Simulation summary

We ran r²SCAN on orthorhombic PbBi3O7 (#20) and found that its ⟨q_Bader⟩(Pb) is 2.16 e, its ⟨q_Bader⟩(Bi) is 2.04 e and its ⟨q_Bader⟩(O) is -1.18 e.